First-principles data

## Ge1 Ni1 Ta1 [P4/nmm]
LDA results
formation energy: -0.45 eV/atom

## As1 Au1 Te1 [C2/c]
r2SCAN results
formation energy: -0.07 eV/atom

## PbMoF6 [R-3]
PBEsol results
formation energy: -2.43 eV/atom

## In2 Pd1 Rh1 [P4/mmm], P4/mmm order with 67% unlike pairs
HSE06 results
remark: doubtful: it includes the strain energy of another functional's geometry
formation energy: -0.66 eV/atom

## Ag1 La2 Si1 [Fm-3m]
RPA@r²SCAN results
formation energy: -0.40 eV/atom

## C12H16Cl2CuN4O8 [P-1]
LDA results
remark: doubtful: it includes the strain energy of another functional's geometry
formation energy: -0.27 eV/atom

## Co5 Mo1 [Cmmm]
SevenNet-0 (machine-learned potential) results
formation energy: -0.08 eV/atom

## Mg2 S3 Ta1 [P-3m1]
LDA results
formation energy: -1.23 eV/atom